{"formula": "wurtzite GaN", "sg": "P63mc", "case": "Fe on Ga's site next to a vacancy of N, charge +3, spin 5/2, about C3v symmetry, nucleus: Ga with 4 N at 1.94 to 1.96 Å, 4.11 Å from the atom with the most spin, mean of 3 alike", "xc": "HSE06", "remark": "the isotropic part lacks core polarization", "A_iso(⁶⁹Ga) [MHz]": -0.42, "⁶⁹Ga anisotropic hyperfine parameter b (A∥ = a + 2b) [MHz]": 0.26}